{"formula": "Ba3Al4O9", "sg": "P-1", "case": "La on Ba's site, site 2i at 0.18 0.56 0.15, in the growth that favours it most", "xc": "r2SCAN with HSE06 band edges", "remark": "further charges may be stable", "midgap formation energy [eV]": -0.89}